DFT results

Task: estimate the r²SCAN result for Mg₆Sb₂N [Fm3̄m].
Answer: Bader partial charge averaged over Mg sites 1.35 e, Bader partial charge averaged over Sb sites -2.76 e and Bader partial charge averaged over N sites -2.58 e

Q: What does r2SCAN+U give for BiZnCoO5 [P21/c]?
A: The V_zz(Bi) is -15.6 ×10²¹ V/m², the quadrupole asymmetry parameter for bismuth is 0.45, the Bi quadrupolar coupling magnitude is 159 MHz, the highest zero-field quadrupole resonance frequency of the Bi nuclei is 26.1 MHz, the V_zz(Zn) is 6.23 ×10²¹ V/m² and the quadrupole asymmetry parameter for zinc is 0.21.

Task: estimate the r2SCAN+rVV10 result for Hg₂SnBr₈ [C2/m].
Answer: convex hull distance ΔE_hull 74 meV per atom, cohesive energy E_c 2.09 eV atom⁻¹, ρ_calc 5.33 g/cm3 and formation energy with SOC -0.557 eV atom⁻¹

Task: estimate the r²SCAN result for Dy2ZnS4 [Pnma].
Answer: average volume per atom 23.9 Å3/atom

Q: What does r²SCAN give for Zr₃Co₂Ru [Cmmm]?
A: The magnetic polarization J is 0.24 T and the spin polarisation P(E_F) is 53 %.

Task: estimate the r²SCAN result for Ni3Rh4Ir2 [C2/m].
Answer: Ir-projected spin moment magnitude from a calculation with spin-orbit coupling 0.16 Bohr magnetons and total m_s (with SOC) 3.90 μB per formula unit

Q: What does r²SCAN give for DyRuSi [Pnma]?
A: The electron occupation of the 5d subshell per dysprosium atom is 2.2, the Dy 5d-band center vs. E_F (occupied states) is -2.44 eV, the electron occupation of the 4d subshell per ruthenium atom is 7.5, the Ru 4d-band center vs. E_F (occupied states) is -2.26 eV, the electron occupation of the 3p subshell per silicon atom is 2.7 and the Si 3p-band center vs. E_F (occupied states) is -3.20 eV.

Q: What does r²SCAN give for Mo₃Si₄ [I4/mmm] (remark: metallic, and in good metals electrons carry most of the heat)?
A: The electronic thermal conductivity κ_e at 300 K estimated using the Wiedemann-Franz law is 20 W/(m·K), the bulk/shear modulus ratio is 1.29, the speed of sound (longitudinal) is 8.16 km s⁻¹, the shear wave velocity is 5.04 km s⁻¹, the average sound velocity is 5.56 km s⁻¹, the T_Debye is 692 K and the minimum lattice thermal conductivity is 1.8 W/(m·K).

Task: estimate the r²SCAN result for CaScNi₂Si₄ [Amm2].
Answer: Ca 3d contribution to N(E_F) in states per eV per Ca atom 0.25, Sc 3d contribution to N(E_F) in states per eV per Sc atom 0.60, Ni 3d contribution to N(E_F) in states per eV per Ni atom 0.31 and Si 3p contribution to N(E_F) in states per eV per Si atom 0.21

Q: What does r²SCAN give for Y₆PSe₂S₃ [C2/m]?
A: The ΔH_f is -2.15 eV atom⁻¹.

Q: What does r²SCAN give for RhAuSn₄ [Pbam]?
A: The calculated E_gap is 0.00 eV.

Task: estimate the r²SCAN result for YP₇ [P2₁/c].
Answer: bulk/shear modulus ratio 1.46, speed of sound (longitudinal) 6.05 km s⁻¹, shear wave velocity 3.61 km s⁻¹, average sound velocity 4.00 km s⁻¹, T_Debye 445 K and minimum lattice thermal conductivity 1.0 W/(m·K)

Task: estimate the r²SCAN result for Pt₁₂ZnGa₃ [P4/mmm].
Answer: ρλ along the worst axis 12.7 ×10⁻¹⁶ Ω m²

Q: What does r²SCAN give for Zr₄MoAl₃ [P4/mmm]?
A: The ΔH_f is -0.35 eV atom⁻¹.

Task: estimate the r2SCAN with spin–orbit coupling result for ScTiIrO6 [P-31c] (remark: may be wrong, to judge by measurements).
Answer: magneto-crystalline anisotropy energy density K_MCA 40.4 MJ/m³ and MCA energy 25 meV per magnetic atom

Task: estimate the r²SCAN result for Pd₉Au₂Bi [P4/mmm].
Answer: average volume per atom 16.1 Å3/atom

Task: estimate the r²SCAN result for NaBa₃Ru₂O₉ [P6₃/mmc].
Answer: plasma frequency 0.44 eV, root-mean-square Fermi velocity 0.70 ×10⁵ m/s, λ × ρ_0 192 ×10⁻¹⁶ Ω m², min. plasma freq. 0.04 eV, maximum plasma energy ħω_p 0.54 eV and figure of merit ρλ along the optimal transport axis 129 ×10⁻¹⁶ Ω m²

Task: estimate the r²SCAN result for Sr₂Rh₄ZnSn₃ [P4̄m2].
Answer: N(E_F) with SOC 0.44 per eV per atom

Task: estimate the r2SCAN+rVV10 result for Li₂SrZrCl₈ [P1̄].
Answer: electron band mass 3.40 m_e

Q: What does r2SCAN+rVV10 give for C₁₅H₂₁BrO [P2₁]?
A: The electron effective mass for density of states calculations is 6.1 m_e, the effective density of states in the conduction band at 300 K is 3.8e+20 cm^-3, the E_CB2 − E_CB1 is 0.00 eV, the m_h* is 20 m_e, the density-of-states mass m_d* for holes is 11 m_e and the effective valence band density of states (300 K) is 9.7e+20 cm^-3.

Task: estimate the r²SCAN result for Na₂C₂O₄N₈·3H₂O [C2].
Answer: elastic constant C46 -3.1 GPa

Task: estimate the r²SCAN result for Ni₉ZnSb₂ [P4/mmm].
Answer: magnetization M 0.08 μB/atom

Q: What does r²SCAN give for Ca3Ga2Ge4 [C2/m]?
A: The Bader partial charge averaged over Ca sites is 1.38 e, the Bader partial charge averaged over Ga sites is 0.03 e and the Bader partial charge averaged over Ge sites is -1.05 e.

Task: estimate the r2SCAN+rVV10 result for C16H8F8I4S2 [P-1].
Answer: electron band mass 0.92 m_e

Q: What does r2SCAN with spin–orbit coupling give for FeBeSi [Fdd2]?
A: The SOC-induced valence-band spin splitting is 8 meV, the valence-band spin-splitting constant is 0.11 eV Å and the CB spin splitting is 10 meV.

Task: estimate the r2SCAN+U result for LiFeW₂O₈ [C2/c].
Answer: electron band mass 35.00 m_e

Task: estimate the r²SCAN result for Ag₅AsSe₆ [C2/m].
Answer: nearest-neighbour bond length d(Ag–Se) 2.61 Å and nearest-neighbour bond length d(As–Se) 2.66 Å

Q: What does r2SCAN+rVV10 give for Tl₂In₃Br₈ [C2/m]?
A: The average volume per atom is 32.2 Å3/atom.

Task: estimate the r²SCAN result for TiIrAl [P6̄2m].
Answer: ε_2^inter(0.5 eV) 11, ε_2^inter(0.75 eV) 14, ε_2^inter(1 eV) 20, ε_2^inter(1.25 eV) 31, ε_2^inter(1.5 eV) 28 and ε_2^inter(2 eV) 27

Q: What does r²SCAN give for K₂Be₂Si₆O₁₅ [Cmc2₁]?
A: The m_h* (∥ b) is 2.5 m_e, the hole mass parallel to the c-axis is 6.1 m_e and the hole effective mass along the a axis is 11 m_e.

Task: estimate the r²SCAN result for TiBe12 [I4/mmm].
Answer: real part of the dielectric constant at a wavelength of 633 nm -0.77 and ε_2 at 633 nm 18

Q: What does HSE06 give for KAc₂NpO₆(O₂) [P2/m]?
A: The calculated direct band gap is 2.41 eV, the calculated band gap including spin-orbit coupling is 2.25 eV and the calculated minimum direct band gap with spin-orbit coupling is 2.26 eV.